Computed values

## a (001) superlattice of rutile TiO2 and GeO2, 1 and 1 cation planes in turn, stress-free
DFT-PBEsol results
remark: not checked against measurements
excess energy over the rutile end members, 0.5 TiO2 + 0.5 GeO2: 9.0 meV per formula unit